Calculated properties

compound  system  theory  ⁶⁷Zn quadrupolar coupling constant CQ [MHz]  EFG asymmetry parameter η  integrated spin magnetization in the atom's Voronoi volume [electrons]  PAW-sphere s spin population of the atom [electrons]  site-projected net spin of p character (PAW sphere) [electrons]  integrated d spin density inside the atomic PAW sphere [electrons]
ZnO  pair made of a Zn monovacancy and a Li substitutional on Zn (V_Zn–Li_Zn), charge -2, spin 1/2, about C1 symmetry, nucleus: Zn with 4 O at 1.95 to 1.97 Å, 1.97 Å from the atom with the most spin  HSE06  11.3  0.36  0.004  -0.005  -0.007  0.015